CuMoO4 (copper molybdate) in Cmcm, orthorhombic by PBEsol+U -> largest single-site spin moment (m_max) 0.721 Bohr magnetons
Rb2AgFeF6 in Fm-3m, cubic by revTPSS (remark: not the ground state) -> largest single-site spin moment (m_max) 4.130 Bohr magnetons
CrAlF6 in P-31c, trigonal by GAM -> largest single-site spin moment (m_max) 2.926 Bohr magnetons
DyNbO4 (dysprosium niobate) in C2/c, monoclinic by HSE06 hybrid DFT -> largest single-site spin moment (m_max) 4.913 Bohr magnetons
NiV2O6 in Amm2, (010) surface, 5.3 Å film by r²SCAN+rVV10 -> largest single-site spin moment (m_max) 1.550 Bohr magnetons
CaCoF4 in I41/a, (101) surface, 9.4 Å film by r²SCAN+rVV10 -> largest single-site spin moment (m_max) 2.668 Bohr magnetons
PH4Br (phosphonium bromide) in P4/nmm, tetragonal, neutral hydrogen self-interstitial, 48-atom simulation cell by rVV10 (remark: doubtful: differences from other cells or methods may come from unequal k-meshes, smearings or other settings) -> largest single-site spin moment (m_max) 0.529 Bohr magnetons
Al6As5Sb in R3, rhombohedral, tin-on-antimony substitution, sublattice concentration 1/4 by HLE17 -> largest single-site spin moment (m_max) 0.200 Bohr magnetons